Calculated properties

| compound | space group | system | functional | remark | result |
|---|---|---|---|---|---|
| Ca-Ni-In compound CaNiIn2 | - | (001)-oriented film, ~8 Å thick, outermost In replaced by Cd | vdW-DF3-opt2 | - | density of states within about 0.2 eV of the Fermi level 0.541 states/eV per atom |
| Ba-Ir-Pt compound Ba6IrPt2 | R-3, rhombohedral | calcium substituting for barium (Ca_Ba), 1 out of 24 | vdW-DF-C09 | doubtful: it includes the strain energy of another functional's geometry | substitution energy -0.13 eV |
| 2H delafossite AlAgO2 | - | ruthenium substituting for aluminum (Ru_Al), 1 out of 8 | r2SCAN | - | lattice constant a 2.910 Å; lattice constant c 12.28 Å; mean distance from the doped site to its 6 nearest neighbours 2.033 Å; change in volume per atom 2.291 % |
| magnesium cadmium zinc sulfide Mg2Cd3Zn3S8 | Pm, monoclinic | neutral zinc antisite on the cadmium site (Zn_Cd) (site 1 of 3), pure-element reservoirs, 32-atom supercell | PBEsol | - | formation energy -0.32 eV |
| Au2InAl3 | P-4m2 | Ge substituting for In, 1 in 4 | AM05 | doubtful: it includes the strain energy of another functional's geometry | substitution energy 0.30 eV |
| Cu-Al compound CuAl7 | P4/mmm, tetragonal | manganese substituting for copper (Mn_Cu), 1 out of 8 | LDA | doubtful: it includes the strain energy of another functional's geometry | substitution energy 0.01 eV |
| MoRuIrO6 | P3m1 | neutral H interstitial, 36-atom cell, from the pure elements | PBEsol | - | formation energy 0.89 eV |
| V2WMoTe8 | P3m1 | neutral Mo vacancy, 48-atom cell | PBEsol+DMFT | - | largest lasting moment of a d shell in the paramagnet 0.785 μB; largest instantaneous moment of a d shell 2.004 μB |